{"formula": "AuCuSn2", "sg": "P-3m1", "xc": "SevenNet-0 (machine-learned potential)", "energy of formation [eV per atom]": -0.12}
{"formula": "Ni₂AuSb", "sg": "Fm-3m, cubic", "xc": "PBEsol", "energy of formation [eV per atom]": -0.06}
{"formula": "Ba₄Co₂Sb₂O₉", "sg": "Fmmm, orthorhombic", "xc": "PBE+U", "energy of formation [eV per atom]": -2.15}
{"formula": "GaBAl₂N₄", "sg": "P3m1, trigonal", "xc": "SevenNet-0 (machine-learned potential)", "energy of formation [eV per atom]": -0.92}
{"formula": "lithium vanadium disulfide", "sg": "C2/m, monoclinic", "xc": "MACE-MPA-0 (machine-learned potential)", "energy of formation [eV per atom]": -1.09}
{"formula": "ZrTiVN₃", "sg": "P-3m1, trigonal", "case": "P-3m1 atomic arrangement with 0% mixed pairs", "xc": "optB88-vdW", "remark": "doubtful: it includes the strain energy of another functional's geometry", "energy of formation [eV per atom]": -1.64}
{"formula": "ScAl2P3", "sg": "P-6m2", "xc": "r2SCAN", "remark": "doubtful: it includes the strain energy of another functional's geometry", "energy of formation [eV per atom]": -0.77}
{"formula": "EuZnAlP2", "sg": "P21/m", "xc": "SevenNet-l3i5 (machine-learned potential)", "remark": "doubtful: it relaxed to a cell whose proportions differ from the given one's by over 8%", "energy of formation [eV per atom]": -0.74}
{"formula": "ordered Ta₅Ge₂.₅Si₀.₅", "sg": "Fmm2, orthorhombic", "xc": "PBEsol", "energy of formation [eV per atom]": -0.46}
{"formula": "Ba₄RuCrO₈", "sg": "P4/mmm, tetragonal", "xc": "PBE+U", "energy of formation [eV per atom]": -2.60}
{"formula": "CaNi5", "sg": "P6/mmm", "xc": "LAK", "remark": "doubtful: it includes the strain energy of another functional's geometry", "energy of formation [eV per atom]": -0.04}
{"formula": "MgSiN2", "sg": "P3m1", "xc": "PBEsol+D3", "remark": "doubtful: it includes the strain energy of another functional's geometry", "energy of formation [eV per atom]": -0.98}